Relaxed structures from a DFT study of interstitial Cl at the Frank partial of vacancy type in Si (Fd-3m)

They can include metastable forms and reference structures, such as a clean host or a free molecule. Learned potentials proposed many of the starting structures, and made any amorphous part.

The defect in the dipole's cell (ClSi616, charge +1), relaxed in r2SCAN:
617
Lattice="21.269 -20.057 -2.2998 19.0102 20.057 1.6686 0 0 15.3992" pbc="T T T"
Si 31.862 -7.089 -0.555
Si 34.043 -6.092 -0.582
Si 34.062 -3.706 -0.594
Si 29.54 -3.337 -0.573
Si 36.281 -2.802 -0.621
Si 22.992 -13.394 -0.361
Si 23.018 -11.045 -0.364
Si 29.712 -10.618 -0.447
Si 25.246 -10.186 -0.394
Si 25.268 -7.835 -0.393
Si 20.734 -7.299 -0.356
Si 27.458 -6.865 -0.432
Si 20.725 -4.992 -0.351
Si 27.454 -4.511 -0.408
Si 22.925 -4.219 -0.36
Si 18.596 -1.135 -0.365
Si 18.438 -17.28 -0.336
Si 20.71 -16.528 -0.347
Si 20.737 -14.178 -0.339
Si 16.184 -13.313 -0.299
Si 16.197 -10.949 -0.292
Si 18.48 -10.338 -0.328
Si 18.494 -8.019 -0.335
Si 14.018 -6.865 -0.29
Si 14.034 -4.534 -0.327
Si 16.341 -4.165 -0.343
Si 22.748 -1.938 -0.287
Si 11.756 -9.684 -0.184
Si 11.728 -7.302 -0.158
Si 24.855 -1.115 -0.215
Si 7.35 -6.038 -0.079
Si 24.88 1.157 -0.131
Si 7.386 -3.625 -0.041
Si 9.657 -2.879 -0.046
Si 2.815 -0.384 0.042
Si 27.171 1.371 0.011
Si 7.309 0.438 0.13
Si 9.545 -0.347 0.243
Si 30.718 0.295 1.044
Si 32.959 -0.454 1.194
Si 30.738 -3.962 1.348
Si 32.904 -2.9 1.304
Si 13.179 -1.362 1.277
Si 39.7 -0.385 1.303
Si 37.454 0.392 1.28
Si 30.726 -6.377 1.382
Si 15.457 -1.138 1.433
Si 30.615 2.923 1.35
Si 32.883 3.665 1.37
Si 32.917 6.093 1.412
Si 26.367 -13.269 1.538
Si 26.392 -10.895 1.526
Si 28.576 -9.907 1.487
Si 28.609 -7.523 1.484
Si 24.116 -7.15 1.54
Si 26.295 -3.88 1.538
Si 15.438 1.126 1.528
Si 28.505 9.816 1.549
Si 21.858 -17.291 1.576
Si 24.116 -16.494 1.569
Si 17.314 -14.124 1.616
Si 24.137 -14.133 1.561
Si 19.592 -13.425 1.59
Si 19.618 -11.086 1.592
Si 21.872 -10.322 1.565
Si 15.105 -10.088 1.641
Si 21.889 -7.989 1.564
Si 15.103 -7.743 1.627
Si 17.393 -7.24 1.592
Si 17.414 -4.943 1.582
Si 24.108 -4.822 1.558
Si 19.633 -4.228 1.576
Si 12.962 -3.647 1.596
Si 19.604 -1.922 1.569
Si 21.746 -1.151 1.632
Si 17.547 1.946 1.603
Si 26.255 4.571 1.645
Si 26.256 6.912 1.619
Si 28.522 7.454 1.552
Si 24.075 10.985 1.62
Si 24.089 13.346 1.627
Si 12.831 -10.633 1.715
Si 26.073 -1.584 1.704
Si 21.717 1.15 1.675
Si 17.361 4.223 1.679
Si 23.95 4.188 1.661
Si 12.776 4.411 1.739
Si 19.561 5.002 1.67
Si 19.547 7.308 1.676
Si 14.992 7.794 1.713
Si 21.784 8.039 1.657
Si 15.024 10.152 1.715
Si 21.796 10.357 1.651
Si 17.249 11.034 1.685
Si 17.279 13.386 1.681
Si 19.532 14.182 1.662
Si 19.56 16.532 1.668
Si 21.832 17.289 1.661
Si 8.403 -6.967 1.836
Si 10.652 -6.354 1.791
Si 10.658 -3.938 1.838
Si 23.863 1.914 1.772
Si 12.803 6.786 1.752
Si 10.566 10.569 1.767
Si 3.972 -3.551 1.911
Si 6.24 -2.795 1.899
Si 3.991 2.797 1.943
Si 10.693 3.139 1.931
Si 6.228 3.653 1.934
Si 6.237 6.045 1.909
Si 8.418 7.039 1.877
Si 6.19 -0.386 2.029
Si 27.689 0.123 2.015
Si 3.952 0.405 1.979
Si 10.565 0.678 2.225
Si 29.718 -0.697 2.941
Si 12.606 -0.115 3.145
Si 34.075 0.396 3.141
Si 34.045 -3.67 3.236
Si 29.582 -3.169 3.239
Si 36.277 -2.798 3.226
Si 36.312 -0.402 3.19
Si 31.868 -7.09 3.302
Si 34.037 -6.068 3.261
Si 34.026 2.814 3.273
Si 36.296 3.567 3.262
Si 29.614 3.982 3.332
Si 29.715 -10.618 3.405
Si 27.474 -6.815 3.415
Si 27.501 -4.437 3.432
Si 16.451 -1.901 3.378
Si 14.23 1.58 3.448
Si 29.617 6.413 3.396
Si 31.861 7.033 3.355
Si 18.434 -17.281 3.511
Si 20.708 -16.527 3.503
Si 20.737 -14.177 3.509
Si 22.993 -13.389 3.489
Si 16.179 -13.32 3.548
Si 23.023 -11.038 3.484
Si 18.475 -10.342 3.521
Si 25.252 -10.171 3.455
Si 18.49 -8.024 3.514
Si 25.282 -7.812 3.456
Si 20.73 -7.302 3.493
Si 20.719 -4.996 3.499
Si 14.031 -4.541 3.521
Si 16.337 -4.169 3.506
Si 22.919 -4.223 3.491
Si 18.593 -1.138 3.483
Si 18.555 1.161 3.531
Si 25.166 10.122 3.537
Si 27.429 10.711 3.484
Si 16.193 -10.957 3.557
Si 14.013 -6.875 3.557
Si 22.753 -1.942 3.556
Si 24.863 -1.123 3.625
Si 20.699 1.933 3.591
Si 27.316 3.673 3.574
Si 13.978 3.862 3.638
Si 20.656 4.238 3.59
Si 16.167 4.813 3.614
Si 22.872 4.96 3.587
Si 16.161 7.138 3.63
Si 22.883 7.259 3.58
Si 25.168 7.775 3.55
Si 18.385 7.989 3.606
Si 18.402 10.322 3.605
Si 13.884 10.863 3.648
Si 20.653 11.096 3.581
Si 13.914 13.237 3.641
Si 20.679 13.435 3.582
Si 16.135 14.125 3.61
Si 22.953 14.142 3.559
Si 16.156 16.49 3.604
Si 18.411 17.295 3.596
Si 11.753 -9.704 3.657
Si 11.723 -7.316 3.688
Si 24.843 1.144 3.724
Si 11.667 7.475 3.691
Si 11.705 9.862 3.687
Si 7.347 -6.028 3.768
Si 7.384 -3.619 3.808
Si 9.656 -2.877 3.803
Si 9.548 3.883 3.85
Si 9.56 6.31 3.801
Si 2.815 -0.384 3.893
Si 0.567 0.389 3.868
Si 27.121 1.379 3.882
Si 7.364 2.871 3.863
Si 7.308 0.438 3.98
Si 9.545 -0.347 4.093
Si 30.733 0.352 4.922
Si 32.964 -0.438 5.042
Si 13.178 -1.363 5.125
Si 37.448 0.391 5.128
Si 30.72 -6.343 5.217
Si 30.731 -3.908 5.168
Si 32.908 -2.879 5.156
Si 39.696 -0.384 5.153
Si 30.615 2.904 5.217
Si 32.881 3.654 5.214
Si 28.576 -9.896 5.332
Si 28.612 -7.508 5.326
Si 15.456 -1.139 5.282
Si 32.915 6.077 5.259
Si 28.545 7.363 5.344
Si 21.858 -17.291 5.425
Si 24.117 -16.493 5.418
Si 24.138 -14.131 5.41
Si 19.592 -13.424 5.439
Si 26.367 -13.265 5.386
Si 19.618 -11.085 5.44
Si 26.394 -10.89 5.373
Si 21.873 -10.32 5.413
Si 21.891 -7.988 5.412
Si 17.391 -7.241 5.441
Si 24.118 -7.147 5.387
Si 17.411 -4.944 5.431
Si 24.115 -4.82 5.403
Si 19.628 -4.229 5.425
Si 26.305 -3.874 5.379
Si 12.962 -3.648 5.444
Si 19.604 -1.924 5.415
Si 15.439 1.126 5.378
Si 28.515 9.756 5.373
Si 17.313 -14.124 5.464
Si 15.103 -10.089 5.488
Si 15.101 -7.744 5.475
Si 21.747 -1.154 5.475
Si 21.703 1.146 5.529
Si 17.549 1.944 5.452
Si 17.364 4.221 5.528
Si 23.949 4.181 5.512
Si 26.252 4.566 5.502
Si 19.563 5.001 5.52
Si 26.26 6.902 5.467
Si 19.546 7.307 5.526
Si 21.782 8.037 5.507
Si 21.795 10.356 5.501
Si 17.25 11.034 5.535
Si 24.074 10.981 5.468
Si 24.089 13.345 5.476
Si 17.28 13.387 5.532
Si 19.533 14.183 5.512
Si 19.56 16.533 5.518
Si 21.832 17.29 5.511
Si 12.829 -10.635 5.562
Si 10.651 -6.356 5.635
Si 26.064 -1.586 5.558
Si 23.846 1.91 5.629
Si 12.777 4.408 5.587
Si 12.805 6.782 5.601
Si 14.994 7.792 5.564
Si 15.026 10.15 5.566
Si 10.569 10.568 5.622
Si 8.404 -6.972 5.669
Si 10.658 -3.94 5.685
Si 8.419 7.038 5.728
Si 3.972 -3.551 5.76
Si 6.24 -2.795 5.75
Si 3.953 0.406 5.83
Si 3.991 2.797 5.793
Si 10.693 3.137 5.781
Si 6.228 3.653 5.785
Si 6.238 6.045 5.76
Si 6.19 -0.386 5.88
Si 27.682 0.115 5.862
Si 10.565 0.677 6.075
Si 29.715 -0.69 6.787
Si 36.312 -0.401 7.043
Si 12.607 -0.116 6.994
Si 34.075 0.397 6.995
Si 31.871 -7.093 7.126
Si 34.038 -6.068 7.107
Si 34.048 -3.669 7.081
Si 29.586 -3.168 7.087
Si 36.279 -2.797 7.076
Si 34.026 2.815 7.121
Si 36.296 3.568 7.111
Si 29.714 -10.617 7.248
Si 16.453 -1.898 7.227
Si 29.616 3.976 7.194
Si 29.617 6.407 7.242
Si 31.86 7.031 7.197
Si 22.995 -13.388 7.337
Si 23.025 -11.037 7.332
Si 25.254 -10.169 7.303
Si 25.284 -7.811 7.302
Si 20.731 -7.301 7.341
Si 27.476 -6.813 7.262
Si 20.72 -4.995 7.346
Si 27.502 -4.435 7.277
Si 22.919 -4.224 7.335
Si 18.595 -1.137 7.33
Si 14.23 1.579 7.298
Si 27.431 10.705 7.3
Si 18.438 -17.278 7.359
Si 20.711 -16.525 7.353
Si 20.739 -14.175 7.357
Si 16.183 -13.313 7.397
Si 16.195 -10.95 7.405
Si 18.478 -10.339 7.369
Si 18.492 -8.021 7.362
Si 14.016 -6.867 7.404
Si 14.032 -4.536 7.37
Si 16.338 -4.166 7.355
Si 22.742 -1.944 7.405
Si 18.551 1.162 7.384
Si 20.694 1.933 7.447
Si 27.317 3.662 7.432
Si 20.658 4.238 7.442
Si 22.876 4.958 7.439
Si 22.885 7.257 7.427
Si 25.171 7.772 7.397
Si 25.167 10.119 7.384
Si 20.653 11.096 7.43
Si 20.679 13.435 7.432
Si 22.954 14.143 7.408
Si 18.409 17.296 7.445
Si 11.753 -9.69 7.499
Si 11.726 -7.306 7.534
Si 24.85 -1.126 7.474
Si 13.978 3.861 7.488
Si 16.167 4.81 7.463
Si 16.162 7.135 7.48
Si 11.67 7.469 7.538
Si 18.385 7.989 7.456
Si 11.711 9.853 7.533
Si 18.402 10.321 7.455
Si 13.884 10.869 7.493
Si 13.912 13.247 7.481
Si 16.135 14.128 7.459
Si 16.153 16.492 7.451
Si 7.35 -6.038 7.614
Si 24.838 1.141 7.577
Si 9.561 6.307 7.649
Si 7.386 -3.625 7.656
Si 9.657 -2.88 7.652
Si 2.814 -0.384 7.742
Si 0.566 0.389 7.717
Si 27.118 1.366 7.731
Si 7.365 2.87 7.712
Si 9.549 3.881 7.699
Si 7.309 0.437 7.83
Si 9.545 -0.348 7.942
Si 30.721 0.33 8.781
Si 32.959 -0.448 8.89
Si 30.731 -6.381 9.049
Si 30.748 -3.966 8.99
Si 32.909 -2.897 9.008
Si 13.18 -1.363 8.976
Si 39.699 -0.384 9.003
Si 37.452 0.393 8.977
Si 15.458 -1.138 9.133
Si 30.621 2.923 9.09
Si 32.886 3.667 9.06
Si 32.917 6.092 9.106
Si 28.525 7.434 9.15
Si 26.367 -13.268 9.234
Si 26.392 -10.894 9.221
Si 28.576 -9.905 9.178
Si 28.611 -7.52 9.169
Si 24.117 -7.15 9.234
Si 24.108 -4.824 9.249
Si 26.296 -3.884 9.222
Si 15.437 1.126 9.229
Si 28.505 9.801 9.203
Si 21.858 -17.292 9.275
Si 24.117 -16.494 9.267
Si 17.319 -14.113 9.313
Si 24.137 -14.133 9.259
Si 19.597 -13.42 9.287
Si 19.622 -11.081 9.288
Si 21.876 -10.32 9.261
Si 15.115 -10.068 9.336
Si 21.891 -7.988 9.26
Si 15.108 -7.728 9.323
Si 17.399 -7.232 9.29
Si 17.416 -4.936 9.28
Si 19.634 -4.224 9.275
Si 12.963 -3.647 9.294
Si 19.603 -1.92 9.265
Si 21.745 -1.151 9.326
Si 17.546 1.945 9.305
Si 26.26 6.904 9.317
Si 21.797 10.357 9.349
Si 24.076 10.984 9.315
Si 24.09 13.346 9.324
Si 12.838 -10.602 9.408
Si 26.039 -1.599 9.409
Si 21.708 1.149 9.382
Si 17.362 4.222 9.379
Si 23.956 4.183 9.366
Si 12.777 4.407 9.438
Si 26.263 4.56 9.362
Si 19.561 5.001 9.369
Si 19.548 7.308 9.376
Si 14.994 7.791 9.411
Si 21.785 8.038 9.355
Si 15.027 10.149 9.41
Si 17.251 11.034 9.384
Si 17.28 13.387 9.38
Si 19.533 14.183 9.361
Si 19.56 16.533 9.367
Si 21.832 17.29 9.36
Si 8.405 -6.972 9.524
Si 10.653 -6.354 9.486
Si 10.658 -3.939 9.536
Si 23.852 1.911 9.484
Si 12.805 6.781 9.451
Si 10.57 10.566 9.457
Si 3.972 -3.552 9.61
Si 6.241 -2.798 9.598
Si 3.991 2.796 9.642
Si 10.694 3.136 9.631
Si 6.228 3.653 9.633
Si 6.238 6.045 9.607
Si 8.418 7.039 9.574
Si 6.191 -0.388 9.729
Si 27.658 0.095 9.719
Si 3.953 0.405 9.678
Si 10.565 0.676 9.924
Si 29.666 -0.891 10.524
Si 12.606 -0.117 10.845
Si 34.073 0.399 10.836
Si 34.045 -6.094 10.949
Si 34.061 -3.708 10.914
Si 29.566 -3.3 10.899
Si 36.28 -2.801 10.925
Si 36.314 -0.401 10.889
Si 31.866 -7.094 10.982
Si 34.032 2.834 10.963
Si 36.305 3.574 10.961
Si 29.582 4.182 10.955
Si 31.868 7.075 11.036
Si 29.713 -10.619 11.098
Si 27.465 -6.849 11.108
Si 27.471 -4.487 11.122
Si 16.454 -1.897 11.079
Si 14.228 1.579 11.149
Si 29.592 6.555 11.052
Si 18.437 -17.282 11.211
Si 20.71 -16.528 11.203
Si 20.736 -14.178 11.209
Si 22.993 -13.393 11.188
Si 16.232 -13.249 11.249
Si 23.019 -11.043 11.183
Si 18.501 -10.314 11.22
Si 25.249 -10.181 11.153
Si 18.505 -8.001 11.212
Si 25.273 -7.827 11.152
Si 20.741 -7.29 11.191
Si 20.727 -4.986 11.196
Si 14.035 -4.534 11.221
Si 16.341 -4.165 11.206
Si 22.925 -4.218 11.186
Si 18.596 -1.136 11.183
Si 18.553 1.163 11.235
Si 25.171 7.782 11.243
Si 25.167 10.127 11.232
Si 27.432 10.705 11.158
Si 16.222 -10.901 11.256
Si 14.019 -6.866 11.256
Si 22.741 -1.94 11.256
Si 24.846 -1.122 11.332
Si 20.696 1.934 11.298
Si 27.329 3.667 11.305
Si 13.977 3.862 11.339
Si 20.656 4.239 11.291
Si 16.166 4.812 11.313
Si 22.872 4.962 11.286
Si 16.161 7.138 11.329
Si 22.886 7.261 11.278
Si 18.385 7.99 11.305
Si 18.402 10.322 11.305
Si 13.885 10.862 11.338
Si 20.654 11.096 11.279
Si 13.916 13.235 11.322
Si 20.679 13.435 11.281
Si 16.135 14.126 11.307
Si 22.954 14.142 11.257
Si 16.155 16.491 11.299
Si 18.411 17.295 11.294
Si 11.756 -9.686 11.357
Si 11.727 -7.303 11.387
Si 24.863 1.147 11.426
Si 11.668 7.473 11.387
Si 11.706 9.859 11.379
Si 7.351 -6.038 11.467
Si 7.386 -3.625 11.507
Si 9.657 -2.88 11.503
Si 9.548 3.882 11.548
Si 9.56 6.309 11.498
Si 2.815 -0.384 11.592
Si 0.568 0.389 11.567
Si 27.149 1.352 11.601
Si 7.364 2.87 11.561
Si 7.309 0.437 11.679
Si 9.545 -0.348 11.792
Si 30.778 -0.435 12.583
Si 33.081 -0.559 12.745
Si 13.18 -1.363 12.827
Si 37.451 0.389 12.828
Si 30.722 -6.381 12.911
Si 30.721 -3.96 12.871
Si 32.947 -2.983 12.858
Si 39.699 -0.386 12.852
Si 33.026 3.812 12.917
Si 28.575 -9.91 13.031
Si 28.605 -7.527 13.025
Si 15.458 -1.138 12.983
Si 30.706 3.769 12.956
Si 32.97 6.212 12.96
Si 28.531 7.43 13.047
Si 21.858 -17.292 13.125
Si 24.117 -16.495 13.117
Si 24.137 -14.134 13.11
Si 19.596 -13.423 13.14
Si 26.366 -13.27 13.085
Si 19.62 -11.083 13.141
Si 26.39 -10.897 13.073
Si 21.874 -10.323 13.114
Si 21.889 -7.991 13.113
Si 17.403 -7.229 13.142
Si 24.115 -7.158 13.087
Si 17.42 -4.933 13.132
Si 24.106 -4.832 13.102
Si 19.638 -4.221 13.126
Si 26.297 -3.905 13.08
Si 12.963 -3.647 13.145
Si 19.608 -1.917 13.119
Si 15.437 1.126 13.079
Si 28.509 9.8 13.072
Si 17.317 -14.115 13.167
Si 15.121 -10.061 13.193
Si 15.112 -7.722 13.178
Si 21.75 -1.149 13.181
Si 21.717 1.152 13.229
Cl 30.212 1.656 13.229
Si 17.545 1.946 13.155
Si 17.362 4.223 13.228
Si 23.946 4.189 13.213
Si 26.247 4.589 13.202
Si 19.561 5.002 13.219
Si 26.258 6.924 13.167
Si 19.547 7.309 13.225
Si 21.784 8.039 13.205
Si 21.797 10.358 13.2
Si 17.25 11.034 13.234
Si 24.076 10.985 13.167
Si 24.09 13.346 13.175
Si 17.279 13.386 13.23
Si 19.533 14.182 13.211
Si 19.56 16.532 13.217
Si 21.833 17.289 13.21
Si 12.846 -10.59 13.269
Si 10.653 -6.354 13.339
Si 26.033 -1.623 13.261
Si 23.863 1.917 13.329
Si 12.776 4.411 13.288
Si 12.803 6.786 13.301
Si 14.992 7.794 13.262
Si 15.025 10.152 13.261
Si 10.568 10.565 13.311
Si 8.405 -6.971 13.378
Si 10.659 -3.939 13.387
Si 6.242 -2.798 13.449
Si 8.418 7.038 13.424
Si 3.973 -3.552 13.46
Si 3.954 0.404 13.528
Si 3.992 2.796 13.492
Si 10.693 3.139 13.48
Si 6.228 3.653 13.483
Si 6.237 6.044 13.457
Si 6.191 -0.388 13.579
Si 27.673 0.029 13.564
Si 10.565 0.677 13.774
Si 29.637 -0.957 14.557
Si 36.317 -0.403 14.743
Si 12.606 -0.116 14.694
Si 34.077 0.391 14.704
Si 34.029 2.828 14.832
Si 36.303 3.57 14.812
Si 16.454 -1.897 14.929
Si 31.878 7.09 14.92
Si 14.228 1.581 14.999
Si 29.6 4.254 15.014
Si 29.597 6.604 15.01
Si 27.432 10.706 15.021
Si 18.555 1.163 15.082
Si 20.698 1.934 15.143
Si 27.33 3.688 15.111
Si 20.654 4.24 15.141
Si 22.87 4.963 15.137
Si 22.884 7.262 15.128
Si 25.169 7.784 15.099
Si 25.166 10.129 15.086
Si 20.653 11.096 15.13
Si 20.679 13.435 15.132
Si 22.954 14.142 15.108
Si 18.411 17.294 15.145
Si 13.976 3.863 15.188
Si 16.166 4.813 15.163
Si 16.16 7.139 15.179
Si 11.667 7.475 15.239
Si 18.385 7.99 15.155
Si 11.705 9.861 15.233
Si 18.402 10.322 15.155
Si 13.883 10.865 15.193
Si 13.912 13.24 15.181
Si 16.134 14.125 15.158
Si 16.155 16.49 15.151
Si 9.559 6.311 15.349
Si 0.567 0.388 15.417
Si 7.364 2.871 15.412
Si 9.548 3.883 15.399
